Crystal & Case & Method & Remark & Initial-state O 1s core-level binding energy shift relative to the O average in the defect-free film [eV] & Initial-state chemical shift of the O 1s XPS binding energy from the same atom's defect-free value [eV] \\
\hline
a-InGaZnO$_4$ & O atom (bonded to 2 In and 1 Ga; 2.62 Å from the defect) at an O vacancy holding one H (charge -1; as H on metal; the missing O was bonded to 1 In and 3 Ga; nearest metals Ga at 2.0 Å, Ga at 2.2 Å, Ga at 2.5 Å, In at 2.5 Å and In at 2.9 Å) & r2SCAN meta-GGA & not checked against measurements; a learned potential made the glass; metals trap two of the electrons, and in HSE06 such forms are almost never as stable as charge +1; without the cell's charged background, about 0.2 eV higher per unit of positive charge; with the core hole its sign may differ & -0.29 & 0.33 \\